[HSE06 on r2SCAN geometries] amorphous Ga-Zn mixed oxide with a molar Ga-to-Zn ratio of 1:1, O atom (bonded to 3 Ga at 1.83 to 1.93 Å), pristine, quenched model 7 (remark: such values missed their lab check; a learned potential made the glass): ¹⁷O quadrupole coupling constant (C_Q) = 5.93 MHz
[HSE06 on r2SCAN geometries] InGaZnO4 with an amorphous structure, O atom (bonded to 2 Ga and 2 Zn; 2.76 Å from the defect) at interstitial H (charge +1; as a hydroxyl; nearest metals In at 2.5 Å, Zn at 2.5 Å, Zn at 2.5 Å, Ga at 2.8 Å and Zn at 3.1 Å) (remark: such values missed their lab check; a learned potential made the glass): ¹⁷O quadrupole coupling constant (C_Q) = 2.33 MHz